Calculated properties

orthorhombic BaSrRuNbO₆ in Fddd (element: O, hole: whole) was studied in r²SCAN, with a whole hole, where its O K-edge XANES first-peak cross section (full core hole) equals 0.781 Mb.